Simulation summary

Compound & Space group & Case & Method & Remark & Energy of the lowest-lying plasmon mode for the most conducting or the mean polarization [eV] \\
\hline
NbTiN₂ & P4/mmm & - & r2SCAN, for the best-conducting or the mean polarisation & - & 3.32 \\
Ru₃TiO₈ & Immm & - & r2SCAN, for the best-conducting or the mean polarisation & above a zero of ε1 at 1.29 eV that is too damped to count & 10.54 \\
Au₂Mg₅Ba & Immm & - & r2SCAN, for the best-conducting or the mean polarisation & - & 9.13 \\
Sn₄Zr₅ & P6₃/mcm & - & r2SCAN+rVV10, for the best-conducting or the mean polarisation & above a zero of ε1 at 1.38 eV that is too damped to count & 16.25 \\
Nb₂B₃ & Cmcm & - & r2SCAN, for the best-conducting or the mean polarisation & above a zero of ε1 at 2.97 eV that is too damped to count & 23.54 \\
BaMg6Zn2 & P4/mmm & - & r2SCAN, for the best-conducting or the mean polarisation & - & 10.46 \\
Ga₄Tb₃Pr₂ & Pnma & wavelength: 633, thickness: 10 & r2SCAN+rVV10, for the best-conducting or the mean polarisation & above a zero of ε1 at 0.29 eV that is too damped to count & 13.20 \\
HgBiAs & P3m1 & - & r2SCAN+rVV10, for the best-conducting or the mean polarisation & above a zero of ε1 at 1.07 eV that is too damped to count & 6.63 \\
Sc3Fe & Cmcm & - & r2SCAN, for the best-conducting or the mean polarisation & above a zero of ε1 at 0.17 eV that is too damped to count & 13.31 \\
Hf2CuAl3 & R-3m & - & r2SCAN, for the best-conducting or the mean polarisation & above a zero of ε1 at 1.20 eV that is too damped to count & 17.57 \\
D03 GaFe₃ & - & - & r2SCAN, for the best-conducting or the mean polarisation & above a zero of ε1 at 1.44 eV that is too damped to count & 16.21 \\
Hf₂Se & Pnnm & wavelength: 633, thickness: 10 & r2SCAN+rVV10, for the best-conducting or the mean polarisation & above a zero of ε1 at 1.25 eV that is too damped to count & 20.15 \\
Al₈Sr₃ & Immm & - & r2SCAN, for the best-conducting or the mean polarisation & above a zero of ε1 at 1.35 eV that is too damped to count & 12.42 \\
SnCu₃ & P6₃/mmc & - & r2SCAN, for the best-conducting or the mean polarisation & above a zero of ε1 at 1.64 eV that is too damped to count & 14.66 \\
Bi₄CuLa₂ & P4̄m2 & - & r2SCAN, for the best-conducting or the mean polarisation & above a zero of ε1 at 1.96 eV that is too damped to count & 12.67 \\
In₂Y₂Se₅ & P3̄m1 & - & r2SCAN+rVV10, for the best-conducting or the mean polarisation & above a zero of ε1 at 0.47 eV that is too damped to count & 1.11 \\